DFT results

r2SCAN meta-GGA gives ZrPd5 (space group C2/m) an E_form of -0.60 eV/atom. r2SCAN meta-GGA predicts that orthorhombic Co3Ni5 (space group No. 25) has an E_form of 0.01 eV/atom. r²SCAN+rVV10 gives monoclinic C6H6AgNO2 (space group No. 14) an E_form of -0.20 eV/atom. r2SCAN meta-GGA predicts that tetragonal HfPdPt (space group No. 107) has an E_form of -1.00 eV/atom. r²SCAN+rVV10 predicts that orthorhombic TlAcCl4 (space group No. 62) has an E_form of -2.40 eV/atom. r2SCAN meta-GGA predicts that tetragonal ScFeGa5 (space group No. 123) has an E_form of -0.36 eV/atom. r2SCAN meta-GGA gives trigonal CsHgIrF6 (space group No. 149) an E_form of -1.94 eV/atom. r2SCAN meta-GGA predicts that tetragonal Ti2V2Al (space group No. 139) has an E_form of -0.19 eV/atom. r2SCAN meta-GGA gives tetragonal SrEuCu2S2F2 (space group No. 99) an E_form of -2.28 eV/atom. r²SCAN+rVV10 predicts that monoclinic C10H10Li2O8S2 (space group No. 14) has an E_form of -0.73 eV/atom. r2SCAN meta-GGA predicts that tetragonal Sr2Ag3Zn4In (space group No. 115) has an E_form of -0.24 eV/atom. r2SCAN meta-GGA gives monoclinic MgNi2As2 (space group No. 12) an E_form of -0.34 eV/atom. r²SCAN+rVV10 predicts that C9H14CdN3NaO10 (space group P-1) has an E_form of -0.79 eV/atom. r2SCAN meta-GGA predicts that tetragonal Hf5AuZn4 (space group No. 123) has an E_form of -0.26 eV/atom. r2SCAN meta-GGA predicts that tetragonal Ca2Ni4SnSb3 (space group No. 115) has an E_form of -0.53 eV/atom. r²SCAN+U gives monoclinic Mn3Cr5O16 (space group No. 8) an E_form of -1.88 eV/atom. r2SCAN meta-GGA predicts that tetragonal Ba2Ir3ZnSn4 (space group No. 115) has an E_form of -0.44 eV/atom. r2SCAN meta-GGA predicts that Rb2BiPuO6 (space group Fm-3m) has an E_form of -2.06 eV/atom. r²SCAN+rVV10 predicts that monoclinic K3MnPu2Se6 (space group No. 12) has an E_form of -1.56 eV/atom. r2SCAN meta-GGA predicts that monoclinic ScZrAg6 (space group No. 12) has an E_form of -0.08 eV/atom. r2SCAN meta-GGA predicts that monoclinic Li2PbCeSe4 (space group No. 10) has an E_form of -1.38 eV/atom. r²SCAN+rVV10 predicts that tetragonal Fe4Te3S (space group No. 99) has an E_form of -0.21 eV/atom. r²SCAN+rVV10 predicts that Cu(H2PO2)2 (space group Pbca) has an E_form of -1.05 eV/atom. r²SCAN+rVV10 gives monoclinic Hg2ZnCl6 (space group No. 15) an E_form of -0.99 eV/atom.